Calculated properties

According to DFT (r2SCAN), an As vacancy complexed with a substitutional Si impurity at the As site (V(As)–Si(As)) in GaAs (gallium arsenide) (in the q = 0 charge state) has a Bader atomic charge at a single As site (distance to defect centre: 6.0 Å) of -0.66 e.